Calculated properties

We ran DFT (PBE) on the (11-20) surface plane of trigonal niobium subcarbide [P-3m1] (6.3 Å film) and found that its surface energy is 3.05 J/m2. When the (110) surface of LiBi [P4/mmm] (9.4 Å film) is calculated with r2SCAN+D3(BJ) (remark: doubtful: it includes the strain energy of another functional's geometry), the surface energy is 0.58 J/m2. We ran PET-OMat-S (machine-learned potential) on the (10-10) surface plane of C14 ScMn2 (4.2 Å film) and found that its surface energy is 1.72 J/m2. We ran PET-MAD-S 1.6 (machine-learned potential) on the (100) surface of CoNbO4 [C2/m] (5.8 Å film) and found that its surface energy is 1.01 J/m2. When the (001) surface plane of α-cristobalite silicon dioxide (5.3 Å film) is calculated with rigid-ion Morse (force field), the surface energy is 2.30 J/m2. In experiments on SiO2 (phase not stated), the mean surface energy is 0.287 J/m² (surface free energy in vacuo). We ran PW91 on the (110) surface plane of tungsten (11.2 Å film) (remark: doubtful: it includes the strain energy of another functional's geometry) and found that its surface energy is 3.18 J/m2. As measured, W (Im-3m) has a mean surface energy of 2.8 J/m² (crystal-vapor). When the (10-10) surface of PtTe2 [P-3m1] (7.0 Å film) is calculated with MACE-MPA-0 (machine-learned potential), the surface energy is 0.41 J/m2. We ran PET-MAD-S 1.6 (machine-learned potential) on the (10-10) surface plane of hexagonal Sc2In [P63/mmc] (13.0 Å film) and found that its surface energy is 1.39 J/m2. We ran optB86b-vdW on the (100) surface plane of monoclinic cobalt monogermanide (5.8 Å film) (remark: doubtful: it includes the strain energy of another functional's geometry) and found that its surface energy is 1.98 J/m2. When the (010) surface plane of monoclinic GeCSi6 [Cm] (9.3 Å film) is calculated with DFT (PBE), the surface energy is 1.24 J/m2. When the (110) surface plane of cubic Fe3Sn [Fm-3m] (4.2 Å film) is calculated with SevenNet-0 (machine-learned potential), the surface energy is 1.14 J/m2. We ran DFT (PBEsol) on the (10-10) surface plane of hexagonal HfCr2 [P63/mmc] (8.6 Å film) and found that its surface energy is 2.91 J/m2. We ran DFT-LDA on the (10-10) surface of 4H-Cu [P63/mmc] (6.7 Å film) (remark: doubtful: it includes the strain energy of another functional's geometry) and found that its surface energy is 1.80 J/m2. Experiment gives Cu (Fm-3m) a mean surface energy of 1.65 J/m² (solid-vapor). We ran DFT (PBE) on the (110) surface of LaSO [Cmce] (8.2 Å film) and found that its surface energy is 0.82 J/m2. We ran DFT (PBEsol) on the (100) surface plane of tetragonal KIn2Ga2 [I4/mmm] (6.9 Å film) and found that its surface energy is 0.58 J/m2. When the (11-20) surface of NiPt [P-6m2] (8.0 Å film) is calculated with PET-OMat-S (machine-learned potential), the surface energy is 2.22 J/m2.